Computed values

According to PBE0-D3(BJ)/SMD//B3LYP-D4, aqueous-phase scission of the yttrium–oxygen bond in YF2(H2O)-OY(OH)2(H2O) (a molecular model for Y2O3) by H2O2 (whose oxygen–oxygen bond stays intact) (1 M etchant, 3 more waters treated explicitly, bond from the metal to the incoming group forms first) (remark: this method missed its lab check; the metal has fewer neighbors than in many solids, so may react far more easily than its film; the metal may hold too few waters; ωB97M-V's barriers on metals are below measured ones; forms with a further bridge, which can be much lower, were left out) has a free energy of activation ΔG_act (25 °C, max. rise from reactants or any prior minimum) of 37.0 kJ/mol and a log10 of the Eyring rate constant per bond (s⁻¹) at 25 °C and 1 M etchant of 6.3.
At the ωB97M-V/SMD//B3LYP-D4 level, the aqueous cleavage of the Si-O bond of SiH(GeH3)2-OH (a cluster model of SiGe) by water (helped by H3PO4) (3 further explicit waters, etchant at 1 mol/L, associative path) (remark: this method missed its lab check) shows a free energy of activation ΔG_act (25 °C, max. rise from reactants or any prior minimum) of 66.7 kJ/mol, a log10 of the Eyring rate constant per bond (s⁻¹) at 25 °C and 1 M etchant of 1.1 and a base-10 logarithm of the second-order rate constant per bond in L/(mol·s) from the Eyring equation at 25 °C and infinite dilution of 1.1.
According to ωB97M-V/C-PCM//B3LYP-D4, cleavage of Si-O in Si(CH2CH2CF3)(OH)2-OSiH3 by the HF/H3O⁺ pair in water, Si(CH2CH2CF3)(OH)2-OSiH3 being a cluster model of either a low-k film or a silane monolayer (extra explicit H2O: 3, etchant: 1 mol/L, preassociated, mechanism: associative) (remark: this method missed its lab check) has a free energy of activation ΔG_act (25 °C, max. rise from reactants or any prior minimum) of 79.1 kJ/mol and a log10(k_Eyring/s⁻¹) per bond at 25 °C with 1 mol/L pre-associated etchant of -1.1.
According to ωB97M-V/SMD//B3LYP-D4, H3PO4-mediated Al–P bond scission in the AlP model cluster AlCl2(H2O)-PH2 in water (alternative path (not the lowest found) with the incoming ligand adding to the metal first, 3 extra explicit waters, 1 M etchant) (remark: this method missed its lab check; rough, as a constrained structure stands in for a saddle; the metal has fewer neighbors than in many solids, so may react far more easily than its film; the metal may hold too few waters; ωB97M-V's barriers on metals are below measured ones) has a free energy of activation ΔG_act (25 °C, max. rise from reactants or any prior minimum) of 51.6 kJ/mol.
According to LC-ωPBE-D3(BJ)/SMD//B3LYP-D4, the Ge–Si oxidation reaction between HO2⁻ and the Ge(OH)F2–SiH3 molecular cluster model of SiGe in aqueous solution (3 further explicit waters, etchant at 1 mol/L, a second alternative to the lowest path found, multistep oxidation) (remark: this method missed its lab check; ωB97M-V's barriers for Ge and SiGe are far above those from measured etch rates) has a free energy of activation ΔG_act (25 °C, max. rise from reactants or any prior minimum) of 120.8 kJ/mol.
At the ωB97M-V/C-PCM//B3LYP-D4 level, the aqueous-phase reaction Si(C6H5)(OH)2-OSiH3 + H3PO4 breaking the Si-O bond (cluster model of a low-k film or silane monolayer) (3 added explicit waters, c(etchant) = 1 mol/L, associative path instead of the lowest path located) (remark: this method missed its lab check) shows a free energy of activation ΔG_act (25 °C, max. rise from reactants or any prior minimum) of 84.0 kJ/mol.
At the ωB97M-V/SMD//B3LYP-D4 level, the aqueous cleavage of the Si-O bond of SiF3-OSi(OH)3 (a cluster model of SiO2) by HF (6 further explicit waters, etchant at 1 mol/L, associative path) (remark: this method missed its lab check) shows a free energy of activation ΔG_act (25 °C, max. rise from reactants or any prior minimum) of 25.2 kJ/mol and a log10 of the Eyring rate constant per bond (s⁻¹) at 25 °C and 1 M etchant of 8.4.
At the PBE0-D3(BJ)/SMD//B3LYP-D4 level, the aqueous cleavage of the Si-O bond of Si(OH)F2-OH by HO2⁻ (keeping its O-O bond) (3 additional explicit H₂O, etchant at 1 mol L⁻¹, associative reaction path) (remark: this method missed its lab check) shows an activation free energy at 25 °C (largest rise from the reactants or any earlier minimum, on or off the pathway) of 87.4 kJ/mol and a log10 of the Eyring rate constant per bond (s⁻¹) at 25 °C and 1 M etchant of -2.5.
According to ωB97M-V/C-PCM//B3LYP-D4, aqueous-phase Ge–H bond breaking induced by NH2O⁻ in the Ge(SiH3)3–H cluster representing SiGe (3 additional explicit H₂O, etchant at 1 mol L⁻¹, associative reaction path) (remark: this method missed its lab check; ωB97M-V's barriers for Ge and SiGe are far above those from measured etch rates) has a free energy of activation ΔG_act (25 °C, max. rise from reactants or any prior minimum) of 125.1 kJ/mol and a log10 of the Eyring rate constant per bond (s⁻¹) at 25 °C and 1 M etchant of -9.1.
At the r2SCAN-D4/SMD//B3LYP-D4 level, the aqueous cleavage of the Ge-Ge bond of Ge(GeH3)(OH)2-GeH3 (a cluster model of germanium) by water (2 further explicit waters, in pure water, direct path with no adduct) (remark: this method missed its lab check; ωB97M-V's barriers for Ge and SiGe are far above those from measured etch rates) shows a free energy of activation ΔG_act (25 °C, max. rise from reactants or any prior minimum) of 132.0 kJ/mol and a per-bond log10 TST rate (rate in s⁻¹) in water alone at T = 25 °C of -10.3.
At the DLPNO-CCSD(T)/CBS//B3LYP-D4 plus ωB97M-V/SMD solvation level, the solution-phase Si-Si bond oxidation of Si(SiH3)(OH)2-SiH3 (Si cluster model, oxidizer: Cl2, solvent: water) (3 extra explicit waters, c(etchant) = 1 mol/L, oxidation in one step) (remark: this method missed its lab check) shows a free energy of activation ΔG_act (25 °C, max. rise from reactants or any prior minimum) of 70.3 kJ/mol and a log10 of the Eyring rate constant per bond (s⁻¹) at 25 °C and 1 M etchant of 0.5.
According to ωB97M-V/SMD//B3LYP-D4, the aqueous cleavage of the In-O bond of In(OH)2(H2O)-OIn(OH)2(H2O) (a cluster model of In2O3) by HF2⁻ with NH4⁺ (3 further explicit waters, etchant at 1 mol/L, its parts already together, a path on which the metal first binds the new group) (remark: this method missed its lab check; the metal has fewer neighbors than in many solids, so may react far more easily than its film; the metal may hold too few waters; ωB97M-V's barriers on metals are below measured ones; forms with a further bridge, which can be much lower, were left out) has an activation free energy at 25 °C (largest rise from the reactants or any earlier minimum, on or off the pathway) of 62.7 kJ/mol and a log10(k_Eyring/s⁻¹) per bond at 25 °C with 1 mol/L pre-associated etchant of 1.8.
According to r2SCAN-D4/SMD//B3LYP-D4, the H3PO4-facilitated rupture of the Si–N linkage Si(NH2)2-NH by H2O in a cyclic Si(NH2)2NH(SiH2NH) cluster model of silicon nitride under aqueous conditions (3 additional explicit H₂O, etchant at 1 mol L⁻¹, associative reaction path) (remark: this method missed its lab check; ωB97M-V's Si-N barriers are far below those from measured etch rates) has a free energy of activation ΔG_act (25 °C, max. rise from reactants or any prior minimum) of 11.6 kJ/mol and a log10 of the Eyring rate constant per bond (s⁻¹) at 25 °C and 1 M etchant of 10.8.
At the ωB97M-V/C-PCM//B3LYP-D4 level, HF-mediated Sn–O bond scission in the SnO2 model cluster Sn(OH)2F-OSn(OH)3 in water (1 M etchant, 3 more waters treated explicitly, bond from the metal to the incoming group forms first) (remark: this method missed its lab check; the metal has fewer neighbors than in many solids, so may react far more easily than its film; the metal may hold too few waters; ωB97M-V's barriers on metals are below measured ones; forms with a further bridge, which can be much lower, were left out) shows a free energy of activation ΔG_act (25 °C, max. rise from reactants or any prior minimum) of 56.8 kJ/mol and a log10 of the Eyring rate constant per bond (s⁻¹) at 25 °C and 1 M etchant of 2.8.
According to LC-ωPBE-D3(BJ)/SMD//B3LYP-D4, Si–Si bond cleavage in the silicon cluster model Si(SiH3)2F-SiH3 by HF2⁻ in the presence of NH4⁺ in aqueous solution (extra explicit H2O: 3, etchant: 1 mol/L, preassociated, mechanism: associative) (remark: this method missed its lab check) has a free energy of activation ΔG_act (25 °C, max. rise from reactants or any prior minimum) of 102.5 kJ/mol and a log10(k_Eyring/s⁻¹) per bond at 25 °C with 1 mol/L pre-associated etchant of -5.2.
At the PBE0-D3(BJ)/SMD//B3LYP-D4 level, H3PO4-mediated Si–O bond scission in the SiO2 model cluster Si(OH)3-OSi(OH)3 in water (4 additional explicit H₂O, etchant at 1 mol L⁻¹, associative reaction path) (remark: this method missed its lab check) shows a free energy of activation ΔG_act (25 °C, max. rise from reactants or any prior minimum) of 64.7 kJ/mol and a log10 of the Eyring rate constant per bond (s⁻¹) at 25 °C and 1 M etchant of 1.5.
According to PBE0-D3(BJ)/SMD//B3LYP-D4, the bond-cleaving attack of HF, accompanied by HCl, on the Si–N bond of the Si3N4 cluster model Si(NHSiH3)(NH2)2-NH2 in water (1 M pre-complexed etchant, +3 explicit H2O, associative route, alternative to the lowest route found) (remark: this method missed its lab check; ωB97M-V's Si-N barriers are far below those from measured etch rates) has a free energy of activation ΔG_act (25 °C, max. rise from reactants or any prior minimum) of 33.0 kJ/mol.
At the r2SCAN-D4/SMD//B3LYP-D4 level, the cleavage of the Si–Si bond in the Si cluster model SiH2(SiH3)-SiH3 by aqueous OH⁻ (1 additional explicit water molecule(s), etchant 1 mol/L, associative pathway) (remark: this method missed its lab check; the vibrations don't confirm a saddle; with so few waters the barrier may be far off) shows a free energy of activation ΔG_act (25 °C, max. rise from reactants or any prior minimum) of 32.4 kJ/mol and a log10 of the Eyring rate constant per bond (s⁻¹) at 25 °C and 1 M etchant of 7.1.
According to PBE0-D3(BJ)/SMD//B3LYP-D4, the aqueous cleavage of the Si-N bond of Si(NH2)(OH)2-N(SiH3)2 (a cluster model of silicon nitride) by water (helped by NH3) (3 further explicit waters, etchant at 1 mol/L, associative path) (remark: this method missed its lab check; ωB97M-V's Si-N barriers are far below those from measured etch rates) has a free energy of activation ΔG_act (25 °C, max. rise from reactants or any prior minimum) of 56.4 kJ/mol and a log10 of the Eyring rate constant per bond (s⁻¹) at 25 °C and 1 M etchant of 2.9.
According to ωB97M-V/C-PCM//B3LYP-D4, the aqueous cleavage of the Si-O bond of Si(OH)3-OPO(OH)2 (a cluster model of phosphosilicate glass) by HF with H3PO4 (1 M pre-complexed etchant, +3 explicit H2O, associative route, alternative to the lowest route found) (remark: this method missed its lab check) has a free energy of activation ΔG_act (25 °C, max. rise from reactants or any prior minimum) of 61.3 kJ/mol.
At the LC-ωPBE-D3(BJ)/SMD//B3LYP-D4 level, the aqueous cleavage of the Si-O bond of Si(OSiH3)(OH)2-OSiH3 (a cluster model of SiO2) by H3PO4 (6 further explicit waters, etchant at 1 mol/L, associative path) (remark: this method missed its lab check) shows a free energy of activation ΔG_act (25 °C, max. rise from reactants or any prior minimum) of 72.4 kJ/mol and a log10 of the Eyring rate constant per bond (s⁻¹) at 25 °C and 1 M etchant of 0.1.
At the PBE0-D3(BJ)/SMD//B3LYP-D4 level, oxidation of Si(OSiH3)2(SiH3)-H at its Si-H bond by H2SO5 in aqueous solution (Si native oxide cluster model) (multi-step oxidation pathway, 3 extra explicit waters, 1 mol L⁻¹ pre-associated etchant) (remark: this method missed its lab check) shows a free energy of activation ΔG_act (25 °C, max. rise from reactants or any prior minimum) of 101.6 kJ/mol and a log10(k_Eyring/s⁻¹) per bond at 25 °C with 1 mol/L pre-associated etchant of -5.0.
According to r2SCAN-D4/SMD//B3LYP-D4, the aqueous oxidation of the Si-Si bond of SiH(SiH3)2-SiH3 (a silicon cluster model) by H2O2 with H3O⁺ (concerted oxidation pathway, 3 extra explicit waters, 1 mol L⁻¹ pre-associated etchant) (remark: this method missed its lab check; another saddle is lower in this method) has a free energy of activation ΔG_act (25 °C, max. rise from reactants or any prior minimum) of 106.0 kJ/mol and a log10(k_Eyring/s⁻¹) per bond at 25 °C with 1 mol/L pre-associated etchant of -5.8.
According to LC-ωPBE-D3(BJ)/SMD//B3LYP-D4, the bond-cleaving attack of HF, accompanied by HCl, on the Si–N bond of the Si3N4 cluster model Si(NHSiH3)(NH2)2-NHSiH3 in water (1 M pre-complexed etchant, +3 explicit H2O, associative route, alternative to the lowest route found) (remark: this method missed its lab check; ωB97M-V's Si-N barriers are far below those from measured etch rates) has a free energy of activation ΔG_act (25 °C, max. rise from reactants or any prior minimum) of 29.6 kJ/mol.